First-principles data

According to ωB97M-V with measured sublimation enthalpies, the reaction MoOCl4(g) + CO(g) → Mo(s) + CO2(g) + 2 Cl2(g) (remark: this method missed its lab check) has a change in enthalpy on reaction, ΔH, at 298 K of 2.19 eV. At the PBEsol on r2SCAN+rVV10 geometries level, an anatase TiO2 supercell of 16 formula units with 1 Ti replaced by Sc and 1 H added interstitially (lowest-energy config. found, stress = 0, SG Pm, ideal anatase axes a ≤ b) (remark: not checked against measurements) shows a mean Z*_aa(Ti) of 6.48 e, a mean titanium dynamical effective charge along the b axis of 6.30 e, a mean titanium Born dynamical charge along c of 5.61 e, a mean Z*_aa(Sc) of 4.71 e, a mean scandium dynamical effective charge along the b axis of 4.07 e and a mean scandium Born dynamical charge along c of 4.16 e. At the PBE0-D3(BJ)//ωB97X-D3(BJ) level, the gas-phase dissociative ionization e⁻ + VO2F → VO2⁺ + F + 2 e⁻ (remark: not checked against measurements) shows a thermochemical onset at 0 K of 14.26 eV. At the r2SCAN+rVV10 + transition-state theory with a kT/h prefactor level, a regular Ga-O bond near the interface of amorphous Al2O3 on amorphous InGaZn4O7 (0.3 Å into the amorphous InGaZn4O7 from interface 1, total charge 0, reaction: Ga-O + H2 → Ga-H + H-O) (remark: one path at one site in one model; an end point may not be fully relaxed; not checked against measurements) shows a log10 k_f (k_f in s⁻¹, ZPE-corrected) at 125 °C of 0.9 and a log10 k_f (k_f in s⁻¹, ZPE-corrected) at 400 °C of 6.0. According to ωB97M-V//ωB97X-D3(BJ), neutral loss of CO on electron ionization of gaseous W(C2H4)(CO)4 (products: W(C2H4)(CO)3⁺ + CO + 2 e⁻) (remark: not checked against measurements; far from the other functionals) has a thermochemical onset at 0 K of 9.21 eV. According to HSE06 (partly with r2SCAN force constants) + T-matrix and Boltzmann transport, La on Si's site in 3C-SiC in F-43m (neutral, 1 unpaired electron, 1e20 defects/cm³) (remark: the same calculation in r2SCAN missed its lab check; leaves out scattering by the defect's spin or reorientation; may not be converged in the phonon mesh; from a small supercell, whose images affect the defect strongly) has a lattice thermal conductivity at 300 K with a boundary scattering length of 20 nm of 30.4 W/(m·K), a lattice thermal conductivity at 300 K with a boundary scattering length of 100 nm of 65.5 W/(m·K) and a lattice thermal conductivity at 300 K with a boundary scattering length of 1000 nm of 98.0 W/(m·K). According to r2SCAN with semicore states, a Zn atom (bonded to 4 O at 1.95 to 2.05 Å) in amorphous oxide with a metal composition of In:Ga:Zn = 1:1:4 (no defects, quench #1) (remark: such values missed their lab check; a learned potential made the glass) has an electric quadrupole interaction constant C_Q(⁶⁷Zn) of 19.2 MHz. At the DFT (r2SCAN) level, N on O's site next to interstitial F in alpha-quartz SiO2 in P3221 (charge 0, C1 symmetry, atom: the defect's N, with 1 F and 2 Si as neighbours) shows a largest principal self-force constant with all other atoms frozen of 54.9 eV/Å², an on-site IFC (intermediate axis, other atoms fixed) of 31.7 eV/Å² and a minimum principal value of the onsite force-constant tensor Φ_ii (all other atoms clamped) of 4.08 eV/Å². According to DFT (r2SCAN), Al replacing Ga at an edge-type threading dislocation with an a-type Burgers vector in hexagonal GaN in P63mc (Burgers vector 1/3⟨11-20⟩, line along [0001], glide plane (1-100), core structure: 8 ring, one defect per 10.4 Å of line) (remark: this method missed its lab check in Si; the clean core has a lower form, which was corrected for; the core shifts or is rebuilt, so it depends on the defects' spacing) has a segregation energy to the dislocation for charge state 0, sign chosen so that positive means attraction of 0.21 eV. At the B2GP-PLYP-D3(BJ)//ωB97X-D3(BJ) level, the gas-phase dissociation MoCp2Me2 → MoCpMe2 + Cp (remark: not checked against measurements; a ground state's spin is unsure) shows a bond dissociation energy at 0 K of 4.21 eV. According to LAK + Boltzmann transport with a constant mean free path, CaAg2 in Imma (r2SCAN structure, axes a < b < c) (remark: the same calculation in r2SCAN missed its lab check) has a normal Hall coefficient at 295 K (low field along a, negative for n-type conduction) of -7.37 ×10⁻¹⁰ m³/C, a normal Hall coefficient at 295 K (low field along b, negative for n-type conduction) of -2.25 ×10⁻¹⁰ m³/C, a low-field ordinary Hall coefficient R_H at 295 K for B ∥ c of -2.87 ×10⁻¹⁰ m³/C and a direction-averaged ordinary low-field Hall coefficient R_H at 295 K (negative for electrons) of -4.16 ×10⁻¹⁰ m³/C. At the B2GP-PLYP-D3(BJ)//ωB97X-D3(BJ) level, the dissociative (e,2e) reaction of gas-phase TaH2F leading to neutral TaHF and the H⁺ ion (remark: not checked against measurements; a ground state's spin is unsure) shows a thermochemical onset at 0 K of 16.85 eV. At the r2SCAN-D4//ωB97X-D3(BJ) level, the gas-phase ion-pair formation e⁻ + Hf(NMe2)2(OH) → Hf(NMe2)(OH)⁺ + NMe2⁻ + e⁻ (remark: not checked against measurements) shows a thermochemical onset at 0 K of 9.26 eV. According to r2SCAN+rVV10 on rev-vdW-DF2 geometries, an ordered monolayer of the thiol C4H10S (R-SH → RS* + ½ H2, R = butyl) on bare Cu(111) surface (1-molecule cell, 4.55 molecules/nm²) (remark: not checked against measurements) has a bare-substrate work function of 4.94 eV. At the rev-vdW-DF2 level, an ordered monolayer of the alcohol C4H10O (R-OH → RO* + H*, R = butyl, H* on a surface anion) on clean monoclinic HfO2(001) (2-molecule cell, 2.53 molecules/nm²) (remark: not checked against measurements) shows an energy change per molecule on reaction of the gas with the uncoated surface (negative if energy is released) of -2.47 eV and a SAM formation energy per area vs the unfunctionalized surface and gas-phase precursor (favorable when negative) of -6.2 eV/nm². At the RPBE//rev-vdW-DF2 level, an adlayer of NO on Al-terminated Al3Ta(110) (1.4 nm² cell) (remark: not checked against measurements; the surface itself rearranges; at best metastable in rev-vdW-DF2; lies above a mixture of thinner and denser layers in rev-vdW-DF2) shows an E_ads per adsorbate at 4.3 nm⁻² (average, negative = bound) of -1.61 eV. At the DD-r2SCAN level, a vanadium-for-In substitution in cubic In2O3 (6-fold O-coordinated In site, mean distance 2.19 Å, total magnetic moment 1 μB for q = +1 and 2 μB for q = 0) shows an offset ΔQ of the potential energy curve minima for charge states +1 and 0 of 1.91 amu^½ Å and a max. atomic displacement, +1/0 of 0.22 Å. According to HISS, N occupying the oxygen site in a-Ga2O3 (O site, originally CN = 3 with r(O–Ga) = 1.81, 1.87, 1.92 Å, E_C − E_F = 0, w.r.t. ½N2 and ½O2) (remark: a learned potential made the glass; not checked against measurements, and a related check on crystals missed; a single hole may be bound too weakly; one site in one model) has an E^f (q = 0) of 4.94 eV. At the RPBE-D3//r2SCAN+rVV10 level, Hf(NMe2)4 adsorbed on hydroxylated anatase TiO2(001), with 4.7 terminal OH per nm² (coverage 0.78 per nm², reacted: HfC8H25N4 (with H from the surface, on O and Ti)) (remark: not checked against measurements; the real surface's reconstruction is left out; other products may be lower) shows an adsorption energy of the reacted state relative to the gas-phase molecule (negative if exothermic) of -2.24 eV. According to B3LYP-D4/C-PCM, the aqueous cleavage of the Ga-N bond of Ga(OH)2(H2O)-NHGa(OH)2(H2O) (a cluster model of GaN) by H2O2 (keeping its O-O bond) (3 additional explicit H₂O, etchant at 1 mol L⁻¹, path starting with binding of the new group at the metal center) (remark: this method missed its lab check; the metal has fewer neighbors than in many solids, so may react far more easily than its film; the metal may hold too few waters; ωB97M-V's barriers on metals are below measured ones; forms with a further bridge, which can be much lower, were left out) has a Gibbs free energy increase at 25 °C between the two points that define the ωB97M-V barrier of 78.7 kJ/mol. According to rev-vdW-DF2, a SiH3 adlayer on the Si-terminated IrSi(011) surface (axes b < a < c) (surface cell area 1.57 nm²) (remark: at best metastable in rev-vdW-DF2) has a φ (coverage 0.6 nm⁻²) of 4.83 eV, an average net Bader charge on each adsorbate at 0.6 nm^-2 of 0.49 e, a φ (coverage 5.7 nm⁻²) of 4.38 eV, an average net Bader charge on each adsorbate at 5.7 nm^-2 of 0.23 e, a φ (coverage 6.4 nm⁻²) of 4.53 eV and an average net Bader charge on each adsorbate at 6.4 nm^-2 of 0.20 e. According to DFT-PBEsol, an N vacancy in a stack of amorphous SiO2 between TiN(001) electrodes with 1.7 more O per nm² (4.2 Å inside the electrode from interface 1, at a site bonded to 6 Ti, 8.6×10¹³ per cm²) (remark: one site in one model; not checked against measurements) has a formation energy at the metal gate Fermi level, chemical potential from N2 molecules of 2.98 eV. According to transition-state theory on rev-vdW-DF2//r2SCAN+rVV10, the reaction Hf(NMe2)4 → Hf(NMe2)3* + NMe2* (Hf(NMe2)4 = tetrakis(dimethylamido)hafnium) at a full inhibitor layer of bis(dimethylamino)dimethylsilane (bound by SiMe2(NMe2)2 → SiC6H17N2* + ½ H2; 0.7 per nm²) on clean Co(0001) surface (1.47 nm² surface unit cell, gas-phase pressure of 10 Pa) (remark: not checked against measurements; an unconfirmed saddle; the inhibitors move aside, over an unknown barrier; with estimated vibrations) has an Arrhenius activation energy of the reaction from the adsorbed state at 250 °C of 0.50 eV, a log10[k(250 °C)/s⁻¹] for the adsorbed precursor state reacting of 8.3, a log10 of the backward rate constant (s⁻¹) at 250 °C of 5.0 and a log10(forward TOF / s⁻¹) at 250 °C, without the back reaction of 4.0. At the LAK + Boltzmann transport with a constant mean free path level, tetragonal InAu2Lu2 in P4/mbm (r2SCAN lattice parameters and atomic positions) (remark: the same calculation in r2SCAN missed its lab check; so anisotropic that a polycrystal's value can lie far from the mean) shows a normal Hall coefficient at 295 K (low field along a, negative for n-type conduction) of 3.03 ×10⁻¹⁰ m³/C, a low-field ordinary Hall coefficient R_H at 295 K for B ∥ c of -3.01 ×10⁻¹⁰ m³/C and a direction-averaged ordinary low-field Hall coefficient R_H at 295 K (negative for electrons) of 1.02 ×10⁻¹⁰ m³/C.